1. C2Mg3N10Zr9 in P-3m1: r²SCAN K_0 237 GPa
2. B5CN4 in I-4: linear response in PBEsol total EPC strength 0.90
3. Ca6CuNSn2 in Fm-3m: HSE calculated smallest direct gap 0.89 eV
4. Ba3O6W in C2/c, temperature: 300: r²SCAN+U r2SCAN+U Boltzmann-transport lattice thermal conductivity κ_l along the highest-κ direction at room temperature 0.85 W/m-K, average lattice thermal conductivity of the isotopically pure crystal at room temperature (BTE, r2SCAN+U) 0.77 W/m-K, four-phonon contribution to the total scattering rate of heat-carrying phonons at room temperature (BTE, r2SCAN+U) 16.6 %, MFP above which phonons contribute half of κ_L at room temperature from the Boltzmann transport equation with r²SCAN+U 1.9 nm, a-axis lattice thermal conductivity κ_lat at room temperature (r2SCAN+U, phonon BTE) 0.85 W/m-K, lattice contribution to the thermal conductivity along b at room temperature (Peierls–Boltzmann equation, r2SCAN with a Hubbard U correction) 0.74 W/m-K
5. N2SnZn in P-4m2: HSE formation energy from the elements 0.04 eV/atom
6. Ca6Mg2O in Fm-3m: r²SCAN formation energy from the elements -0.69 eV/atom
7. ZnAl5As6 in P31m: r²SCAN, from the optical spectrum plasma frequency of the conduction electrons 2.26 eV
8. CuSe2Zn in P3m1: r²SCAN formation energy from the elements -0.49 eV/atom
9. La2N10OSi6Sr in P4bm: r²SCAN formation energy from the elements -1.59 eV/atom
10. Pd2Pt in Immm, (013) surface: r²SCAN+rVV10 work function φ 5.50 eV
11. CCoY (001) in Pmmm: r²SCAN surface energy 2.06 J/m²
12. Br4MoTl in P2_1/c, temperature: 300: r²SCAN (remark: without scattering by spins) lattice thermal conductivity along the most conductive direction at room temperature (BTE, r2SCAN) 0.28 W/m-K, average LTC at room temperature excluding isotope scattering, from r2SCAN Boltzmann transport calculations 0.19 W/m-K, a-axis lattice thermal conductivity at room temperature (r2SCAN, phonon BTE) 0.14 W/m-K, κ_lat,b (300 K, BTE, r2SCAN) 0.28 W/m-K, lattice thermal conductivity κ_L in the c direction at room temperature from the phonon BTE with the r2SCAN functional 0.14 W/m-K
13. Ba7Bi8O24 in Pm-3m: r²SCAN reflectance difference between polarizations at 633 nm 0 points, mean interband contribution to Im ε between 800 and 2500 nm 1.0, ⟨σ_abs⟩/V over the 700–1350 nm band for a small sphere in H₂O 39.2 μm² per μm³, ⟨σ_abs⟩/V over the 400–700 nm band for a small sphere in H₂O 7.8 μm² per μm³
14. ordered Na0.2Li0.8F in Immm: r²SCAN formation energy from the elements -3.10 eV/atom
15. NTc2 in P6_3/mmc: r²SCAN G 181 GPa, E-modulus 466 GPa
16. F3NO2Zn (10-10) in P6_3/m: r²SCAN+rVV10 surface energy 0.28 J/m²
17. Ni3Pt in P6_3/mmc: OFR2 density 13.17 g/cm³, D(E_F) 1.69 per eV per atom
18. Ti3Ru2OsP3 in Cm: r²SCAN+rVV10 K_0 243 GPa
19. SnC2NH8I2Br in P1: optB86b-vdW magnetization M 0.00 μ_B/atom
20. NiOPd2Ti3 in Fd-3m: r²SCAN G 78 GPa, E-modulus 208 GPa
21. Cu3Mg2Pd in P6_3/mmc: r²SCAN cell volume per atom 14.7 Å^3/atom
22. Zn8Bi3Sb13 in P1: r²SCAN+rVV10 G 22 GPa, E-modulus 58 GPa
23. O12Sc4Zr3 (112) in P-1: r²SCAN surface energy 0.99 J/m²
24. Co2Sb3ScTi2 in Pmn2_1: r²SCAN+rVV10 calculated band-gap energy 0.25 eV
25. Cr2O6Ru in P4_2/mnm: r²SCAN+U K_0 236 GPa
26. B3NbO13Ti3 in R3: r²SCAN (remark: without LO-TO splitting) top zone-centre optical mode 1084 cm-1
27. BiCa2 in I4/mmm: r²SCAN+rVV10 formation energy from the elements -0.94 eV/atom
28. ordered In0.25Ga0.25Al0.5Sb in P-42m: r²SCAN+rVV10 formation energy from the elements -0.21 eV/atom
29. N5PSi2Zn in Cm, temperature: 300, grain: 20: Boltzmann equation in r²SCAN directionally averaged lattice thermal conductivity κ_L at room temperature from the r2SCAN phonon BTE 47.74 W/m-K, κ_lat along the lowest-conductivity axis (T = 300 K, BTE, r²SCAN) 34.73 W/m-K, anisotropy factor κ_lat(max)/κ_lat(min) at room temperature from the BTE with the r2SCAN meta-GGA 1.87, average phonon linewidth-to-frequency ratio at room temperature from the Boltzmann transport equation with r2SCAN 0.51 %, ratio of coherence conductivity κ_c to total lattice thermal conductivity κ_L at room temperature (BTE with the r2SCAN functional) 0.25 %, direction-averaged κ_L (r2SCAN, 300 K, 20 nm grains) 10.8 W/m-K
30. Al2Au3CuGa2Te8 in P-4, temperature: 900, bands: hse06, carriers: holes, doping: 19: AMSET without the carriers' screening of phonons (r²SCAN's bands fitted to HSE06's, with spin-orbit coupling) thermoelectric power from AMSET for 10¹⁹ holes/cm³ at 900 K 399 μV/K, p-type PF_max (AMSET, 900 K) 18.3 μW/(cm K²), peak thermoelectric power factor (PF) for holes along the most favorable axis calculated with AMSET at 900 K 20.6 μW/(cm K²), p-type power factor anisotropy at 900 K (AMSET, best-axis peak over worst-axis value at the same doping) 1.5, peak p-type ZT at 900 K with an assumed lattice thermal conductivity 1.02
31. CdTa2O6 in Pmn21: r²SCANh cell volume per atom 12.7 Å^3/atom
32. TcF4 in I4/mmm, temperature: 300: Boltzmann equation in r²SCAN+rVV10 (remark: without scattering by spins) ⟨κ_latt⟩ at room temperature (r2SCAN, plus dispersion for layers and chains) 7.50 W/m-K, κ_lat along the lowest-conductivity axis (T = 300 K, BTE, r²SCAN) 2.89 W/m-K, anisotropy factor κ_lat(max)/κ_lat(min) at room temperature from the BTE with the r2SCAN meta-GGA 3.38